Crystal & Symmetry & Method & Remark & Net magnetic moment [μB per atom] \\
\hline
Nd5AlTe4 & I4/m & r²SCAN+rVV10 & 4f moments left out & 0.00 \\
CeInSb2 & C2221 & r²SCAN+rVV10 & the magnetic order is undecided & 0.23 \\
roquesite (CuInS2) & - & r²SCANh & - & 0.00 \\
YBiMgSe4 & P2/m & r²SCAN+rVV10 & - & 0.00 \\
CaV2O6 & C2/m & r²SCAN+U & - & 0.00 \\
Bi2Ga4O9 & Pbam & HSE06 & - & 0.00 \\
GaSiO3 & P1 & r²SCAN & - & 0.00 \\
NaBi5O8 & P-1 & HSE06 & - & 0.00 \\